Simulation summary

formula  system  method  remark  quadrupole coupling C_Q of ¹⁷O [MHz]
underdense amorphous InGaZnO$_{4}$ of density 4.75 g/cm³  O atom (bonded to 1 In and 2 Ga; 3.20 Å from the defect) at interstitial H (charge -1; as H on metal; nearest metals Ga at 1.5 Å, In at 3.0 Å, Ga at 3.2 Å, Ga at 3.4 Å and Ga at 3.5 Å)  LAK on r²SCAN geometries  such values missed their lab check; a learned potential made the glass; usually not the lowest form at this charge  4.63